Calculated properties

rhombohedral ZnInGaO₄ (IGZO) [R3m], hafnium replacing gallium (Hf_{Ga}), ordered approximant, 1e20 defects/cc, each with charge +1, excl. free-carrier scattering, directional avg. by r2SCAN + T-matrix and Boltzmann transport (remark: this method missed its lab check on dopants that give free carriers; the defect's scattering is probably a little low; the real, disordered material conducts heat much less well; probably a little high, from the phonon mesh) → reduction of the lattice thermal conductivity at 300 K 15 %, added thermal resistivity at 300 K 7.2 m K/kW
wurtzite aluminium nitride [P6₃mc], chlorine at an interstitial site (Clᵢ), defects of charge +1 at 1×10²⁰ cm⁻³, no scattering by free electrons or holes, mean over crystal directions by PBEsol (partly with r2SCAN force constants) + T-matrix and Boltzmann transport (remark: the same calculation in r2SCAN missed its lab check on dopants that give free carriers; the defect's scattering is probably a little low) → reduction of the lattice thermal conductivity at 300 K 60 %, added thermal resistivity at 300 K 4.7 m K/kW
4H-SiC [P63mc], Ge on C's site, 4H polytype, hexagonal (h) C site, charge +1, 1 unpaired electron, no free-carrier scattering, 1e20 defects/cm³, averaged over directions by HSE06 (partly with r2SCAN force constants) + T-matrix and Boltzmann transport (remark: the same calculation in r2SCAN missed its lab check on dopants that give free carriers; the defect's scattering is probably a little low; leaves out scattering by the defect's spin or reorientation; rough, as its electronic state depends on the k-points; the force constants are rough) → reduction of the lattice thermal conductivity at 300 K 69 %, added thermal resistivity at 300 K 4.8 m K/kW
diamond (carbon), substitutional iodine impurity (I_{C}), defect charge +1, concentration 1e20 cm⁻³, carrier-phonon scattering not included by r2SCAN + T-matrix and Boltzmann transport (remark: this method missed its lab check on dopants that give free carriers) → reduction of the lattice thermal conductivity at 300 K 85 %, added thermal resistivity at 300 K 2.5 m K/kW
corundum-type gallia, aluminum replacing gallium (Al_{Ga}), isotropic average, with 1e20 neutral defects per cm³ by HSE06 (partly with r2SCAN force constants) + T-matrix and Boltzmann transport (remark: the same calculation in r2SCAN missed its lab check) → reduction of the lattice thermal conductivity at 300 K 2.5 %, added thermal resistivity at 300 K 1.8 m K/kW
diamond cubic elemental silicon, substitutional fluorine impurity (F_{Si}), q = +1, F relaxed off-site, no electron–phonon scattering, defect density 1e20 cm⁻³ by HSE06 (partly with r2SCAN force constants) + T-matrix and Boltzmann transport (remark: the same calculation in r2SCAN missed its lab check on dopants that give free carriers; from a small supercell, whose images affect the defect strongly; rough, as an atom is too loosely held to be harmonic; rough, as it relaxed to another structure than r2SCAN's; that move may be an artifact of one k-point; rough, as its distortion may be an artifact of one k-point) → reduction of the lattice thermal conductivity at 300 K 82 %, added thermal resistivity at 300 K 27 m K/kW
cubic indium(III) arsenide [F4̄3m], silicon replacing arsenic (Si_{As}), defect charge -1, concentration 1e20 cm⁻³, carrier-phonon scattering not included by r2SCAN + T-matrix and Boltzmann transport (remark: this method missed its lab check on dopants that give free carriers; the defect's scattering is probably a little low; the host's gap nearly or wholly closes in this functional) → reduction of the lattice thermal conductivity at 300 K 14 %, added thermal resistivity at 300 K 6.9 m K/kW
cubic boron nitride, zinc at an interstitial site (Znᵢ), defect charge +2, concentration 1e20 cm⁻³, carrier-phonon scattering not included by HSE06 (partly with r2SCAN force constants) + T-matrix and Boltzmann transport (remark: the same calculation in r2SCAN missed its lab check on dopants that give free carriers; the defect's scattering is probably a little low; from a small supercell, whose images affect the defect strongly) → reduction of the lattice thermal conductivity at 300 K 70 %, added thermal resistivity at 300 K 2.6 m K/kW